## gaseous Rh(MeCp)(cod), name: (1,5-cyclooctadiene)(methylcyclopentadienyl)rhodium
binary-encounter-Bethe (BEB) theory on Hartree-Fock orbitals with an ωB97M-V threshold results
remark: not checked against measurements; Hartree-Fock's electronic state may differ from DFT's
total EI cross section (50 eV): 35.9 Å²
total EI cross section (70 eV): 38.1 Å²
total EI cross section (100 eV): 37.2 Å²
total EI cross section (200 eV): 29.7 Å²
total EI cross section (500 eV): 17.5 Å²
total EI cross section (1000 eV): 10.6 Å²

## Si0.5Ge0.5(100), with OH on each dimer's Si and H on its Ge, on alternate sides of the row, reaction OH* + BuSH → SBu* + H2O (BuSH = butanethiol), 1.22 nm² supercell, gas pressure 10 Pa
transition-state theory on optB88-vdW//r2SCAN+rVV10 results
remark: not checked against measurements; one random arrangement of the alloy; with estimated vibrations
Arrhenius activation energy for product desorption into the gas phase at 250 °C: 0.42 eV
lg(k_des/s⁻¹) for gaseous product desorption, T = 250 °C: 12.5

## monoclinic P21/c Hf₀.₅Zr₀.₅O₂, epitaxially strained to the (101) plane of the polar phase at -3% biaxial strain, in its own lowest-energy orientation, single Hf₁₆Zr₁₆O₆₄ SQS
LDA results
remark: not checked against measurements; the monoclinic phase is strongly distorted
min(apc, bpc, cpc): 4.847 Å
intermediate edge length of the pseudocubic cell: 5.173 Å
largest of the three pseudocubic cell lengths: 5.413 Å

## gas-phase dissociation WOF4(NHMe2) → WOF4 + HNMe2
B2GP-PLYP-D3(BJ)//ωB97X-D3(BJ) results
remark: not checked against measurements
bond strength (BDE, 0 K): 1.32 eV

## clean Ru(0001), reaction Hf(NMe2)4 → C8H23HfN4* + H* (by C-H scission; Hf(NMe2)4 = tetrakis(dimethylamido)hafnium) at a full inhibitor layer of 2,2,6,6-tetramethyl-3,5-heptanedione (enol) (bound by Hthd → C11H19O2* + ½ H2; 1.9 per nm²), less one molecule per cell,, supercell area of 1.57 nm²
r2SCAN+rVV10 results
remark: not checked against measurements
ETS − E(separated reactants): -0.81 eV
ΔE‡ (from the adsorbed state): 0.37 eV
shift of the transition-state energy by the inhibitor, inhibited less uninhibited surface, each at its best site: 2.76 eV
ΔEr for forming the adsorbed products from the non-interacting reactants: -1.31 eV

## HfSiO4 (I41/amd), vacancy of Hf next to interstitial H, charge -3, atom: O with 1 H at 0.98 Å, 1 Si at 1.64 Å and 1 Hf at 2.25 Å, 1.0 Å from the defect
r2SCAN ΔSCF results
remark: such values missed their lab check
ΔBE(O 1s) vs. defect-free bulk: 0.93 eV
initial-state term of ΔEB(O 1s) (defective minus perfect crystal): 0.27 eV
screening contribution to the O 1s binding-energy shift with respect to the pristine crystal: 0.66 eV

## cubic Cu (Fm-3m, no. 225), suspended (111)-oriented film, 1.24 nm in thickness,, thickness: 6 atomic layers, top-side adsorbate: ordered N at 9 atoms/nm², temperature: 300 K, transport direction: [10-1]
r²SCAN results
remark: not checked against measurements; the adsorbed layer is unstable against desorbing as molecules
ballistic Landauer conductance per width: 11.7 G₀/nm
ballistic conductance per unit cross-sectional area: 0.730 ×10¹⁵ S/m²
area-normalized ballistic conductance relative to bulk: 0.622
σ/σ_bulk (same constant τ): 0.391
ballistic conductance relative to the clean film along the same crystal direction: 0.605

## gaseous Fe(CO)2(NO)2, name: dicarbonyldinitrosyliron
binary-encounter-Bethe (BEB) theory on Hartree-Fock orbitals with an ωB97M-V threshold results
remark: not checked against measurements; its ionization threshold is unsure; Hartree-Fock's electronic state may differ from DFT's; spin-contaminated
σ_max (total electron-impact ionization): 12.5 Å²
incident electron energy at maximum ionization cross section: 106 eV

## H_Te point defect in suspended monolayer 2H-MoTe₂
r2SCAN+rVV10 results
remark: not checked against measurements
E_f(q = 0), H₂ gas and solid Te references: 1.98 eV

## a shorted capacitor of tetragonal (P4mm) PbTiO3 (001) between SrO-ended SrRuO3(001) electrodes, 17 cation planes thick, ending in TiO2, cubic perovskite SrRuO3 strained to fit the film, abrupt single-domain model, with Hf in place of all the outermost cations at its top interface, polarized away from the top interface
RPBE on r2SCAN+rVV10 geometries results
remark: not checked against measurements; sensitive to spin; carriers spilled into the film in r2SCAN+rVV10, so barriers and fields reflect a pinned band edge, not the interface; sensitive to spin in the reference capacitor; carriers spilled into the film in r2SCAN+rVV10, so barriers and fields reflect a pinned band edge, not the interface in the reference capacitor
electron barrier shift ΔΦe at the upper interface (nonstoichiometric minus stoichiometric): -0.37 eV

## trigonal Pd-In compound Pd₂In₃ (P-3m1, no. 164), structure optimized with r2SCAN
LAK + Boltzmann transport with a constant relaxation time results
remark: the same calculation in r2SCAN missed its lab check on Hall coefficients for a constant mean free path
weak-field ordinary Hall coefficient at 295 K with the magnetic field along the a axis: 2.51 ×10⁻¹⁰ m³/C
weak-field ordinary Hall constant at 295 K for a c-axis field (positive if hole-like): 3.83 ×10⁻¹⁰ m³/C
ordinary ⟨RH⟩ (295 K, B → 0, orientation average): 2.95 ×10⁻¹⁰ m³/C

## CH on Rh(111), A = 1.01 nm²
optB88-vdW//rev-vdW-DF2 results
integral formation energy per adsorbate at 1.0 nm⁻², CH₄(g)/H₂(g) references: 0.66 eV
integral formation energy per adsorbate at 4.0 nm⁻², CH₄(g)/H₂(g) references: 0.70 eV
integral formation energy per adsorbate at 6.0 nm⁻², CH₄(g)/H₂(g) references: 0.74 eV
integral formation energy per adsorbate at 7.9 nm⁻², CH₄(g)/H₂(g) references: 0.79 eV
integral formation energy per adsorbate at 9.9 nm⁻², CH₄(g)/H₂(g) references: 0.93 eV
integral formation energy per adsorbate at 11.9 nm⁻², CH₄(g)/H₂(g) references: 1.05 eV

## wurtzite AlN (P63mc), B on Al's site next to Li on Al's site, in its lowest form at each charge
HSE06 results
remark: not checked against measurements
lowest of the three principal elastic dipole components, charge -1, Fermi level pinned to the VBM (positive = lattice dilation): -14.5 eV
middle principal elastic dipole moment at charge -1, Fermi level at VBM (sign convention: positive expands the crystal): -5.7 eV
elastic dipole tensor, max. principal value (q = -1, EF at VBM, > 0 for expansion): -2.2 eV

## gas-phase dissociative electron attachment e⁻ + Hf(SiMe3)Cl3 → Hf(SiMe3)Cl2 + Cl⁻
r2SCAN-D4//ωB97X-D3(BJ) results
remark: not checked against measurements
0 K thermochemical limit for the reaction: 1.99 eV

## wurtzite-phase Al₀.₈₃Sc₀.₁₇N in which 2.08% vacancies on the cation sublattice are compensated by 2.08% vacancies on the nitrogen sublattice, fully relaxed, one Al₃₉Sc₈N₄₇ SQS, uniform switching through the layered hexagonal (P6_3/mmc) structure
r2SCAN+rVV10 results
transition-state cell volume normalized per cation site: 20.77 Å³
lattice parameter ratio c/a of the transition-state structure: 1.295
computed bandgap (at the transition state): 1.54 eV

## m-HfO₂, defect pair of Lu incorporated on the Hf sublattice and Si incorporated on the Hf sublattice (LuHf–SiHf), charge -1, C1 symmetry, atom: the defect's Si, with 4 O as neighbours
r²SCAN results
on-site IFC along the stiffest principal axis (rest of the lattice fixed): 40.5 eV/Å²
middle eigenvalue of the on-site force-constant matrix with all other atoms held fixed: 37.3 eV/Å²
self-force constant along the softest principal axis with the rest of the lattice frozen: 29.0 eV/Å²